1. rutile SnO2 (P42/mnm), Rh on Sn's site, charge 0, spin 1/2, about D2h symmetry, nucleus: Sn with 6 O at 2.06 to 2.07 Å, 4.76 Å from the atom with the most spin, mean of 4 alike: HSE (remark: the isotropic part lacks core polarization) isotropic ¹¹⁹Sn hyperfine coupling constant A_iso 1.36 MHz, anisotropic ¹¹⁹Sn hyperfine coupling constant b (A∥ = a + 2b) -0.27 MHz